Computed values

rock-salt barium monoxide (partner: Ag(001), face: (1 0 0)) was studied in r2SCAN, where its r2SCAN work of adhesion to Ag(001) equals 0.38 J m-2. Within r2SCAN, trigonal Sr2CaO3 (strontium calcium oxide) (P-3m1, No. 164) is found to have a r2SCAN work of adhesion to Ag(001) of 0.37 J m-2, an interfacial energy with Ag(001) (r2SCAN) of 1.27 J m-2 and an adhesion-to-cohesion ratio for contact with silver (001) at the r²SCAN level of 0.18. tetragonal CuBe2GaS4 (copper beryllium gallium sulfide) (I-4, No. 82) (partner: Ag(001)) was studied in r2SCAN, where its r2SCAN work of adhesion to Ag(001) equals 0.56 J m-2 and its adhesion-to-cohesion ratio for contact with silver (001) at the r²SCAN level equals 0.28. monoclinic Cu2CdIn2Se5 (copper cadmium indium selenide) (Cm, No. 8) was studied in r2SCAN, where its r2SCAN work of adhesion to Ag(001) equals 0.73 J m-2 and its adhesion-to-cohesion ratio for contact with silver (001) at the r²SCAN level equals 0.37. Within r2SCAN, gamma-YDS is found to have a r2SCAN work of adhesion to Ag(001) of 0.39 J m-2, an interfacial energy with Ag(001) (r2SCAN) of 1.79 J m-2 and an adhesion-to-cohesion ratio for contact with silver (001) at the r²SCAN level of 0.19. Within r2SCAN, orthorhombic GeO8Ti3 (C222, No. 21) is found to have a r2SCAN work of adhesion to Ag(001) of 0.32 J m-2. Within r2SCAN, orthorhombic calcium scandate (CaSc2O4) (Pnma, No. 62) is found to have a r2SCAN work of adhesion to Ag(001) of 0.39 J m-2.